compound & space group & case & method & remark & result \\
\hline
aqueous conversion of [Hf(HO2)2(OH)2(H2O)2] (distorted pentagonal bipyramidal, singlet, ligand bound by 2 O and 1 OH, protonated at O and coordinated O) to [Hf(HO2)2(OH)2(H2O)] (pentagonal bipyramidal, singlet, ligand bound by 2 O and 2 OH, protonated at coordinated O ×2) & - & balanced by liquid water; ligand, in any protonation state: peroxide & r2SCAN-D4/SMD//B3LYP-D4 with no outer waters & not checked against measurements & standard free energy change ΔG° at 25 °C -4.3 kJ mol⁻¹ \\
aqueous [MoO2(H3SiO4)(OH)(H2O)2] & - & distorted octahedral, singlet, ligand bound by 1 O, protonated at O ×3; ligand, in any protonation state: silicate & B3LYP-D4/C-PCM with no outer waters & - & length of the molybdenum–oxygen bond to the ligand 1.947 Å; length of the terminal Mo–oxo bond 1.704 Å; molybdenum–hydroxide bond length 1.921 Å; Mo–O(H2O) bond length 2.391 Å \\
CH3CH2I* on (CH3)3CN-precovered Mo(110), 2.9 (CH3)3CN nm⁻² & - & periodic surface cell of 1.75 square nanometres & r2SCAN+rVV10//rev-vdW-DF2 & the same calculation in rev-vdW-DF2 missed its lab check on clean surfaces & adsorption energy E_ads (negative = bound) -1.14 eV \\
wurtzite-type GaN with scandium substituted on 25% of the cation sites & - & (0001) film, -1% biaxial strain, Ga36Sc12N48 SQS cell, homogeneous polarization switching via the h-BN-like structure & r2SCAN+rVV10 & not checked against measurements & energy barrier to polarisation reversal, ΔE_b 444.5 meV per formula unit; energy of the switched state referenced to the as-built state, dopants staying on the same sites 2.0 meV per formula unit \\
the aqueous cleavage of the Si-H bond of SiH(SiH3)2-H (a cluster model of silicon) by OH⁻ & - & 2 further explicit waters, etchant at 1 mol/L, associative path & DLPNO-CCSD(T)/CBS//B3LYP-D4 plus ωB97M-V/SMD solvation & this method missed its lab check; rough, as its top isn't a saddle & Gibbs free energy barrier at 25 °C (largest rise from the reactants or any preceding minimum) 73.8 kJ mol⁻¹; log10(k_Eyring/s⁻¹) per bond at 25 °C with 1 mol/L etchant -0.1 \\
single gas-phase pair of neutral I and Lu atoms & - & energetically most favorable electronic state identified & scalar-relativistic r2SCAN & - & ΔE from the lowest to the next-lowest electronic configuration found at R = 0.4 Å 0.09 eV; ΔE from the lowest to the next-lowest electronic configuration found at R = 0.5 Å 0.85 eV; ΔE from the lowest to the next-lowest electronic configuration found at R = 1.1 Å 0.40 eV; ΔE from the lowest to the next-lowest electronic configuration found at R = 1.2 Å 0.74 eV; ΔE from the lowest to the next-lowest electronic configuration found at R = 1.3 Å 0.70 eV; ΔE from the lowest to the next-lowest electronic configuration found at R = 1.4 Å 0.48 eV \\
amorphous HfO2 with 6.7 OH per nm² & - & reaction O-[C4H12NSi]* + HfCp(OMe)3 → O-Hf(C5H5)(OMe)2* + [C4H12NSi]OMe (HfCp(OMe)3 = (cyclopentadienyl)trimethoxohafnium) at a full inhibitor layer of bis(dimethylamino)dimethylsilane (bound by SiMe2(NMe2)2 + H* → SiC4H12N* + C2H7N; 1.7 per nm²), less one molecule per cell,, 1.19 nm² cell, gas at 10 Pa & transition-state theory on rev-vdW-DF2//r2SCAN+rVV10 & not checked against measurements; one patch of a glass that a learned potential made; with estimated vibrations & log10 of the site-normalized net reaction rate in s⁻¹ at 150 °C, with competing channels neglected -10.9; log10 of the site-normalized net reaction rate in s⁻¹ at 250 °C, with competing channels neglected -10.2; log10 of the site-normalized net reaction rate in s⁻¹ at 350 °C, with competing channels neglected -9.7 \\
gaseous RuMe3 & - & name: trimethylruthenium & CCSD(T)//ωB97X-D3(BJ) & not checked against measurements & vertical IP 7.49 eV; adiabatic ionisation potential (AIP) 7.37 eV; vertical electron affinity (VEA) 0.92 eV; adiabatic EA 1.02 eV; VDE of the anion 1.00 eV \\
bare TiN(100) surface & - & reaction Hacac → acac* + H* (by O-H scission, with the H going to the surface's N; Hacac = acetylacetone (enol)), 1.16 nm² periodic slab model & optB88-vdW//r2SCAN+rVV10 & r2SCAN+rVV10 missed its lab check on barriers; a structure isn't fully relaxed & activation energy from the adsorbed state 0.86 eV; apparent barrier (transition state vs. separated reactants) -1.09 eV \\
RuP & Pnma & - & rev-vdW-DF2 & not checked against measurements; has imaginary modes & enthalpy of formation at 298 K from solid Ru and black phosphorus (harmonic approximation) -0.549 eV atom⁻¹ \\
Nb & Im-3m & exchange of a solute Mg atom with a neighboring Nb vacancy, migration path of 2.86 Å, initial-to-final site vector (0.5, 0.5, 0.5) in crystal coordinates & LAK + a wind-force scattering model & the same calculation in r2SCAN missed its lab check; its sign is often wrong in transition metals & electron-wind coefficient K = Z*_wind ρ for current along the jump (negative for a push along the electron flow) 53 μΩ-cm \\
a-SiO2 terminated by OH at an areal density of 4.1 nm⁻² & - & band of the Si-O stretch of OH bonded to Si (mixed with the motion of the slab's own bonds; bend of OH bonded to Si; the lower in wavenumber of 2 such; 3 modes per cell) at the reacting site after the step O-H* + HfCl4 → O-HfCl3* + HCl, slab model with a cell area of 1.5 nm² & rev-vdW-DF2 & such values missed their lab check in r2SCAN+rVV10; one small patch, and a learned potential made the glass; the product may have lower forms & intensity-weighted centroid of the harmonic frequencies 949 cm⁻¹ \\
an N dangling bond (backed by two Si) near the interface of Si3N4 on the polar faces of GaN & - & 3.4 Å into the amorphous Si3N4 from interface 2, the N face, (000-1), of GaN against Si3N4 & HSE06 & one site in one model & net spin magnetic moment in charge state 0 1 μ_B; shortest bond distance from the N atom, to a neighbouring Si, charge state 0 1.74 Å; IAO atomic charge of N for the defect in charge state 0 -0.82 e; maximum on-site spin moment from Hirshfeld partitioning, on N, charge state 0 0.65 μ_B \\
O-site F dopant in amorphous InGaZnO (In/Ga/Zn = 2/3/1) & - & on a threefold O site with In neighbors at 2.05, 2.08 and 2.11 Å in the pristine host, Fermi energy at the conduction band edge, with respect to ½F2 and ½O2 & DD-PBE0 & a learned potential made the glass; not checked against measurements; one site in one model; the ion has left its site, so it's more like an interstitial near a neutral vacancy & energy required to form the defect in charge state -1 0.03 eV \\
reaction WH2Cp2* → WH2(Cp)* + (Cp)* on W(110) & - & - & RPBE//rev-vdW-DF2 & the barrier may be too low, as DFT didn't follow the whole path; the barrier may be far too high, as the path may not begin at the reactant's lowest pose; it probably has a faster way to split & activation barrier relative to the adsorbed reactant 0.40 eV; TS energy vs. gas-phase reactant -2.42 eV \\
amorphous InGaZnO4 & - & Ga atom (neighbours O at 1.83, 1.84 and 1.92 Å; H at 1.62 Å; nearest metal In at 3.08 Å; 1.62 Å from the defect) at an O vacancy holding one H (charge +1; as H on metal; the missing O was bonded to 2 In and 1 Ga; nearest metals Ga at 1.8 Å, In at 2.2 Å, In at 3.0 Å, Ga at 3.7 Å and Ga at 3.7 Å) & r2SCAN ΔSCF & not checked against measurements; a learned potential made the glass; without the cell's charged background, about 0.2 eV higher per unit of positive charge & ΔE_B(Ga 2p) with respect to the pristine-film Ga average 0.33 eV \\